Calculated properties

According to HSE, S substituting for P paired with an In-site vacancy (S_P–V_In) in cubic indium phosphide in F4̄3m, cubic (charge 0, spin 1, about Cs symmetry, nucleus: S with 3 In at 2.54 to 2.55 Å, part of the defect, 4.33 Å from the atom with the most spin) (remark: the ground state is unsure; the isotropic part lacks core polarization) has an isotropic hyperfine parameter a for ³³S of 0.65 MHz and an anisotropic ³³S hyperfine parameter b (A∥ = a + 2b) of 0.30 MHz. According to DD-PBE0 on HSE06 geometries, S on Si's site next to Sn on Si's site in diamond cubic Si in Fd-3m (charge +1, spin 1/2, about C3v symmetry, nucleus: S with 3 Si at 2.41 to 2.42 Å and 1 Sn at 2.65 Å, part of the defect, 2.41 Å from the atom with the most spin) (remark: probably depends on the cell's size; the isotropic part lacks core polarization) has an isotropic hyperfine parameter a for ³³S of 279 MHz and an anisotropic ³³S hyperfine parameter b (A∥ = a + 2b) of 0.92 MHz. At the HSE level, Li substituting for Ga paired with S substituting for N (Li_Ga–S_N) in wurtzite gallium nitride (charge 0, spin 1/2, about Cs symmetry, nucleus: S with 3 Ga at 2.23 to 2.25 Å and 1 Li at 2.25 Å, part of the defect, 3.19 Å from the atom with the most spin) (remark: the isotropic part lacks core polarization) shows an isotropic hyperfine parameter a for ³³S of 11.1 MHz and an anisotropic ³³S hyperfine parameter b (A∥ = a + 2b) of 3.48 MHz.